revTPSS run on HfZrSi3Ge (space group Cm) finished: DOS near EF (about ±0.4 eV) = 0.304 states/eV per atom
rSCAN run on NbWV2S8 (space group P-6m2), spins alternating (0001) planes finished: DOS near EF (about ±0.4 eV) = 0.271 states/eV per atom, largest on-site spin moment = 0.994 μ_B
r2SCAN run on GeSc3SbSe7 (space group P3m1) finished: hole effective mass mh* harmonically averaged over directions = 1.083 m₀
r2SCAN run on zinc-blende GaSb (space group F-43m) finished: G_VRH = 31.86 GPa, modulus of elasticity (Hill average) = 79.48 GPa, second-order elastic constant C11 = 83.72 GPa, second-order elastic constant C12 = 36.80 GPa, second-order elastic constant C44 = 39.11 GPa; vs measured: shear modulus = 35.4 GPa (zincblende, isotropic polycrystal average), Young's modulus = 85 GPa (polycrystal, 298 K), C11 = 88.87 GPa (single crystal, 293 K, ultrasonic), C12 = 41.43 GPa (zinc blende), C44 = 43.3 GPa (single crystal, 298 K, adiabatic)
r2SCAN run on NaCdFeF6 (space group P321) finished: largest on-site spin moment = 4.290 μ_B
RPBE run on alpha-LiAlO2 finished: lowest zone-center optical phonon frequency (negative if imaginary) = 218.7 cm^-1, mean electronic dielectric constant ε∞ = 3.096
PBE run on Ni2GeSi (space group P21/m), +1% uniaxial strain along [010] finished: mean atomic volume = 13.0 Å³ per atom
MACE-MPA-0+D3(BJ) (machine-learned potential) run on ZrTiS4 (space group P-3m1), +1.8% [0001]/[1-100] shear strain finished: strain energy per atom = 0.145 meV per atom, stress in shear = 0.125 GPa
LDA run on Ge3N4 (space group P31c) finished: hole effective mass mh* harmonically averaged over directions = 1.389 m₀
HSE06 run on GeTiO4 (space group P6_3mc) finished: calculated Eg = 6.17 eV
MS2 run on Ga5AlAs6 (space group P-4m2), at a pressure of 6 GPa finished: hole effective mass mh* harmonically averaged over directions = 0.180 m₀
vdW-DF-cx run on In3GaAs2Sb2 (space group R3m) finished: lowest zone-center optical phonon frequency (negative if imaginary) = 28.75 cm^-1